Formula	Symmetry	System	Theory	Remark	Result
orthorhombic silicon(IV) oxide (SiO2)	Ama2	+2% (100) biaxial strain, out-of-plane dimension fixed	non-SCC DFTB (tight binding)	-	energy relative to the unstrained structure 2.647 meV per atom; average of the two in-plane principal stresses (tension taken as positive) 1.511 GPa
berndtite (stannic sulfide)	P-3m1	-2.4% (0001) biaxial strain	DFT-LDA	-	energy relative to the unstrained structure 12.88 meV per atom; average of the two in-plane principal stresses (tension taken as positive) -4.166 GPa
Sn2Si3Ge5	C2	-2% uniaxial strain along [100]	PET-OMat-S (machine-learned potential)	-	energy relative to the unstrained structure 2.906 meV per atom; σ_uniaxial (tensile > 0) -1.848 GPa
hexagonal AlGaIn2O6	P-6m2	+2% (11-20) biaxial strain	DFT (PBEsol)	-	energy relative to the unstrained structure 7.794 meV per atom; average of the two in-plane principal stresses (tension taken as positive) 5.716 GPa
monoclinic Li3Na3Cl4I2	P2/m	+3% (100) biaxial strain	PET-MAD-S 1.6+D3(BJ) (machine-learned potential)	-	energy relative to the unstrained structure 6.021 meV per atom; average of the two in-plane principal stresses (tension taken as positive) 1.362 GPa
trigonal GaInN2	P3m1	-1.2% uniaxial strain parallel to [0001]	PET-OMAD-S+D3(BJ) (machine-learned potential)	-	energy relative to the unstrained structure 1.516 meV per atom; σ_uniaxial (tensile > 0) -3.075 GPa
orthorhombic RbCs3Cl4	Cmmm	+2% uniaxial deformation along [010], cell otherwise fixed	PET-OMat-S (machine-learned potential)	-	energy relative to the unstrained structure 1.463 meV per atom; σ_uniaxial (tensile > 0) 0.645 GPa
hexagonal cadmium(II) selenide	-	-1.5% uniaxial strain parallel to [0001]	PBE+D3	-	energy relative to the unstrained structure 1.189 meV per atom; σ_uniaxial (tensile > 0) -0.769 GPa
Zn2SSe	P3m1	-0.75% biaxial strain in the (0001) plane	DFT-LDA	-	energy relative to the unstrained structure 1.226 meV per atom; average of the two in-plane principal stresses (tension taken as positive) -1.183 GPa
Ge2BiSb3Te8	Pm	+6.75% shear strain between [100] and [010]	MACE-MPA-0 (machine-learned potential)	-	energy relative to the unstrained structure 6.712 meV per atom; shear stress τ 0.976 GPa
hexagonal InNb4C3	P63/mmc	+1.6% uniaxial strain parallel to [0001]	SevenNet-l3i5 (machine-learned potential)	-	energy relative to the unstrained structure 2.984 meV per atom; σ_uniaxial (tensile > 0) 4.375 GPa
rhombohedral NiCo3Si8	R-3m	+2% (10-10) biaxial strain	PET-OMat-S (machine-learned potential)	-	energy relative to the unstrained structure 7.306 meV per atom; average of the two in-plane principal stresses (tension taken as positive) 4.283 GPa
rhombohedral NbTaNa2O6	R3	+1.5% uniaxial deformation along [0001], cell otherwise fixed	SevenNet-l3i5 (machine-learned potential)	-	energy relative to the unstrained structure 1.531 meV per atom; σ_uniaxial (tensile > 0) 2.609 GPa
tetragonal Ti2Na2Sb2O	I4/mmm	+2.4% (001) biaxial strain, out-of-plane dimension fixed	MACE-MPA-0 (machine-learned potential)	-	energy relative to the unstrained structure 12.16 meV per atom; average of the two in-plane principal stresses (tension taken as positive) 3.685 GPa
W3MoS8	Pmm2	-3.6% biaxial strain in the (010) plane, other dimensions held	PBE+D3(BJ)	-	energy relative to the unstrained structure 46.90 meV per atom; average of the two in-plane principal stresses (tension taken as positive) -12.66 GPa
monoclinic Mo4Te7S	Cm	-3% (001) biaxial strain	rev-vdW-DF2	doubtful	energy relative to the unstrained structure 15.38 meV per atom
monoclinic AlGa3Sb4	Cm	+1.2% (001) biaxial strain	MACE-MPA-0 (machine-learned potential)	-	energy relative to the unstrained structure 2.188 meV per atom; average of the two in-plane principal stresses (tension taken as positive) 0.972 GPa
orthorhombic nickel(II) chromate (NiCrO4)	Cmcm	+0.5% uniaxial strain parallel to [100]	CHGNet 0.3.0 (machine-learned potential)	-	energy relative to the unstrained structure 0.088 meV per atom; σ_uniaxial (tensile > 0) 0.479 GPa
Cd2SeTe	R3m	+3% biaxial strain in the (0001) plane, other dimensions held	PBE+D3(BJ)	-	energy relative to the unstrained structure 16.59 meV per atom; average of the two in-plane principal stresses (tension taken as positive) 2.596 GPa
orthorhombic WNbO4	Cmmm	+1.2% (001) biaxial strain	PET-MAD-S 1.6 (machine-learned potential)	-	energy relative to the unstrained structure 5.703 meV per atom; average of the two in-plane principal stresses (tension taken as positive) 6.720 GPa
monoclinic Ge3Si3N8	C2	-1% (100) biaxial strain	DFT (PBEsol)	-	energy relative to the unstrained structure 1.960 meV per atom; average of the two in-plane principal stresses (tension taken as positive) -2.916 GPa
rhombohedral CoIr	R-3m	-2.25% (0001) biaxial strain, out-of-plane dimension fixed	SevenNet-l3i5 (machine-learned potential)	not the ground state	energy relative to the unstrained structure 36.27 meV per atom; average of the two in-plane principal stresses (tension taken as positive) -22.22 GPa
4H-carborundum	-	+1.5% (0001) biaxial strain	PET-OMat-S (machine-learned potential)	-	energy relative to the unstrained structure 8.224 meV per atom; average of the two in-plane principal stresses (tension taken as positive) 8.099 GPa
tetragonal potassium acid fluoride (KHF2)	I4/mcm	+1.5% uniaxial deformation along [100], cell otherwise fixed	PET-OMat-S+D3(BJ) (machine-learned potential)	-	energy relative to the unstrained structure 0.515 meV per atom; σ_uniaxial (tensile > 0) 0.777 GPa
HfNiGe	F-43m	-1% biaxial strain in the (001) plane	MACE-MPA-0+D3(BJ) (machine-learned potential)	-	energy relative to the unstrained structure 2.758 meV per atom; average of the two in-plane principal stresses (tension taken as positive) -2.754 GPa
Hf2Ti3NbN6	C2/m	-1% biaxial strain in the (001) plane	PET-MAD-S 1.6 (machine-learned potential)	-	energy relative to the unstrained structure 3.521 meV per atom; average of the two in-plane principal stresses (tension taken as positive) -5.489 GPa
CrNbS4	Cmmm	-0.75% biaxial strain in the (001) plane	PET-OMat-S (machine-learned potential)	-	energy relative to the unstrained structure 1.109 meV per atom; average of the two in-plane principal stresses (tension taken as positive) -1.258 GPa
orthorhombic MoW3O12	Pmm2	-1.5% uniaxial strain parallel to [010]	SevenNet-0 (machine-learned potential)	-	energy relative to the unstrained structure 1.899 meV per atom; σ_uniaxial (tensile > 0) -2.787 GPa
cubic CoMoSi	F-43m	-2% (001) biaxial strain	PET-OMat-S (machine-learned potential)	-	energy relative to the unstrained structure 10.01 meV per atom; average of the two in-plane principal stresses (tension taken as positive) -5.762 GPa
MoWS4	-	isolated sheet, in-plane strain: +1%, biaxial	DFT (PBE)	-	energy relative to the unstrained structure 2.741 meV per atom; average in-plane stress (tensile positive) 1.630 N/m
orthorhombic KRbS3	Cmc21	-1.5% uniaxial strain parallel to [001]	PET-OMat-S (machine-learned potential)	-	energy relative to the unstrained structure 0.256 meV per atom; σ_uniaxial (tensile > 0) -0.189 GPa
monoclinic Ge2SiN4	Pm	+2% uniaxial deformation along [010], cell otherwise fixed	PET-OMAD-S (machine-learned potential)	-	energy relative to the unstrained structure 5.938 meV per atom; σ_uniaxial (tensile > 0) 8.067 GPa